- m-hafnium oxide, F in an interstitial position, charge -1, C1 symmetry, atom: the defect's F, with 3 Hf and 6 O as neighbours: r2SCAN meta-GGA on-site IFC along the stiffest principal axis (rest of the lattice fixed) 15.8 eV/Å², on-site IFC (intermediate axis, other atoms fixed) 11.1 eV/Å², on-site force constant along the softest direction (all other atoms fixed) 4.11 eV/Å²
- 4H-silicon carbide, Ti substituting for Si neighboring F substituting for C, 4H polytype, charge +3, C1 symmetry, atom: the defect's F, with 3 Si and 1 Ti as neighbours: r2SCAN meta-GGA on-site IFC along the stiffest principal axis (rest of the lattice fixed) 11.2 eV/Å², on-site IFC (intermediate axis, other atoms fixed) 3.70 eV/Å², on-site force constant along the softest direction (all other atoms fixed) 3.02 eV/Å²